Crystal	Symmetry	System	Functional	Result	measured
Hf3PtS3Se5	P3m1	-	r²SCAN+rVV10	lowest Γ-point phonon frequency excluding acoustic modes (imaginary reported as negative) 16.42 1/cm	-
ZrHf2Ru	P4mm	-	PET-OMAD-S (machine-learned potential)	lowest Γ-point phonon frequency excluding acoustic modes (imaginary reported as negative) 97.50 1/cm	-
NiO2F2	P-1	uniaxial strain ε = +1.2% along [010]	r²SCAN+rVV10	lowest Γ-point phonon frequency excluding acoustic modes (imaginary reported as negative) 161.5 1/cm	-
PdAuSn	F-43m	-	HSE06	lowest Γ-point phonon frequency excluding acoustic modes (imaginary reported as negative) 102.9 1/cm	-
pyrochlore Sc2Si2O7	-	-	r²SCAN+D3(BJ)-ATM	lowest Γ-point phonon frequency excluding acoustic modes (imaginary reported as negative) 17.44 1/cm; mean high-frequency relative permittivity 4.107; static refractive index n(0) averaged over directions 2.027; Δn (ne − no) 0.000	Sc2Si2O7 (thortveitite, C2/m): refractive index 1.756 (single crystal, at 589 nm, least principal value)
LiCaRuGa3	R3m	biaxial ε∥ = +1.5%, (0001) plane	r²SCAN	lowest Γ-point phonon frequency excluding acoustic modes (imaginary reported as negative) 113.1 1/cm	-
Mg3GeN	Pm-3m	-	HSE06	lowest Γ-point phonon frequency excluding acoustic modes (imaginary reported as negative) 165.9 1/cm	-
ZrCo2As2	I4/mmm	with the lattice vectors of ZrCo2P2	HSE06	lowest Γ-point phonon frequency excluding acoustic modes (imaginary reported as negative) 161.2 1/cm	-
RbMgBi	P4/nmm	-0.75% biaxial strain in the (110) plane	B1WC	lowest Γ-point phonon frequency excluding acoustic modes (imaginary reported as negative) 53.31 1/cm	-
Mg2CdHgS2Se2	Pmm2	biaxial ε∥ = +3%, (010) plane	r²SCAN	lowest Γ-point phonon frequency excluding acoustic modes (imaginary reported as negative) 29.46 1/cm; mean high-frequency relative permittivity 5.520; static refractive index n(0) averaged over directions 2.349	-
HfZrHg2	P4mm	-	HSE06	lowest Γ-point phonon frequency excluding acoustic modes (imaginary reported as negative) 82.20 1/cm	-
TiVGe	I4/mmm	-	SevenNet-0 (machine-learned potential)	lowest Γ-point phonon frequency excluding acoustic modes (imaginary reported as negative) 107.6 1/cm	-
MnP-type PtSi	-	+3% biaxial strain parallel to (100), zero out-of-plane strain	PBEsol	lowest Γ-point phonon frequency excluding acoustic modes (imaginary reported as negative) -30.30 1/cm	-
Nb2ZnC	P6_3/mmc	-	r²SCAN	lowest Γ-point phonon frequency excluding acoustic modes (imaginary reported as negative) 68.66 1/cm	-
In7Sn2	P-31m	biaxial ε∥ = -0.8%, (11-20) plane	HSE06	lowest Γ-point phonon frequency excluding acoustic modes (imaginary reported as negative) 32.15 1/cm	-
BaSiSe3	C2/m	-	r²SCAN	lowest Γ-point phonon frequency excluding acoustic modes (imaginary reported as negative) 33.83 1/cm; mean high-frequency relative permittivity 5.341; static refractive index n(0) averaged over directions 2.311	-
Hg2SeTe	R3m	with the lattice vectors of Cd2SeTe	PBEsol	lowest Γ-point phonon frequency excluding acoustic modes (imaginary reported as negative) 16.38 1/cm	-
Ba2NaIn	Fm-3m	-	PBEsol	lowest Γ-point phonon frequency excluding acoustic modes (imaginary reported as negative) 48.93 1/cm	-
MnNi2Ga	P4/mmm	with the lattice vectors of MnIr2Ga	HSE06	lowest Γ-point phonon frequency excluding acoustic modes (imaginary reported as negative) 107.7 1/cm	-
GeTe	P3m1	-	rVV10	lowest Γ-point phonon frequency excluding acoustic modes (imaginary reported as negative) 148.2 1/cm	-
Sr2Au	Pnnm	+1.2% biaxial strain in the (010) plane	HSE06	lowest Γ-point phonon frequency excluding acoustic modes (imaginary reported as negative) 27.22 1/cm	-
Ba2H3Cl	P-3m1	-	LDA	lowest Γ-point phonon frequency excluding acoustic modes (imaginary reported as negative) 75.52 1/cm; mean high-frequency relative permittivity 4.725; static refractive index n(0) averaged over directions 2.174; Δn (ne − no) -0.176	-
Sr3Sc2O5S	P4/mmm	biaxial ε∥ = +2.25%, (001) plane	r²SCAN	lowest Γ-point phonon frequency excluding acoustic modes (imaginary reported as negative) -39.97 1/cm; mean high-frequency relative permittivity 4.207; static refractive index n(0) averaged over directions 2.051; Δn (ne − no) -0.008	-
Ta2BeCo3	R-3m	-	r²SCAN	lowest Γ-point phonon frequency excluding acoustic modes (imaginary reported as negative) 56.84 1/cm	-
HfTiGe2C4	P3m1	-	PET-MAD-S 1.6+D3(BJ) (machine-learned potential)	lowest Γ-point phonon frequency excluding acoustic modes (imaginary reported as negative) 55.41 1/cm	-
Mg2CdHgTe4	I-4	-	HISS+SOC	lowest Γ-point phonon frequency excluding acoustic modes (imaginary reported as negative) 38.47 1/cm	-
Al5P3Sb2	R3m	-	r²SCAN+D3(BJ)	lowest Γ-point phonon frequency excluding acoustic modes (imaginary reported as negative) 43.91 1/cm	-
Sn2Cd3SeTe4	R-3m	with the lattice vectors of Sn2Ge3SeTe4	rVV10	lowest Γ-point phonon frequency excluding acoustic modes (imaginary reported as negative) 23.70 1/cm	-
LuIrF6	R-3	-	PET-OMat-S (machine-learned potential)	lowest Γ-point phonon frequency excluding acoustic modes (imaginary reported as negative) 74.77 1/cm	-
HfTi2GeO8	Pmmm	-	PBEsol	lowest Γ-point phonon frequency excluding acoustic modes (imaginary reported as negative) -190.1 1/cm	-
Na3CdF6	R3	-	SevenNet-l3i5 (machine-learned potential)	lowest Γ-point phonon frequency excluding acoustic modes (imaginary reported as negative) 112.5 1/cm	-
RbCl2	C2/m	-	HSE06	lowest Γ-point phonon frequency excluding acoustic modes (imaginary reported as negative) 31.04 1/cm	-